Simulation summary

- α-quartz silicon(IV) oxide in No. 154, nitrogen interstitial, charge -2, spin 1/2, about C1 symmetry, nucleus: O with 2 Si at 1.71 to 1.76 Å, part of the defect, 2.14 Å from the atom with the most spin: r2SCAN on HSE06 geometries (remark: this charge is never the stable one) quadrupolar coupling constant χ of oxygen-17 4.26 MHz, spin density integrated over the atom's Voronoi cell 0.263 electrons
- α-Al2O3 in R-3c, interstitial C, charge +1, spin 1/2, about C1 symmetry, nucleus: O with 1 C at 1.37 Å and 3 Al at 1.85 to 2.02 Å, 1.37 Å from the atom with the most spin: r2SCAN on HSE06 geometries (remark: this charge is never the stable one) quadrupolar coupling constant χ of oxygen-17 -5.80 MHz, spin density integrated over the atom's Voronoi cell 0.071 electrons
- monoclinic HfO2 in P21/c, Ru on Hf's site, charge -3, spin 1/2, about C1 symmetry, nucleus: O with 3 Hf at 2.02 to 2.12 Å, 2.99 Å from the atom with the most spin: r2SCAN on HSE06 geometries (remark: this charge is never the stable one) quadrupolar coupling constant χ of oxygen-17 0.96 MHz, spin density integrated over the atom's Voronoi cell 0.027 electrons